Simulation summary

[r2SCAN] Hf7N8 (P-1): spin polarization of the current (negative for minority spin) = 0.00 %, min. plasma freq. over all directions = 4.12 eV, free-carrier plasma frequency along the direction where it is highest = 5.60 eV, ρλ product = 15.8 10⁻¹⁶ Ω m², ρλ along the best axis = 12.4 10⁻¹⁶ Ω m², ρλ along the worst axis = 20.4 10⁻¹⁶ Ω m²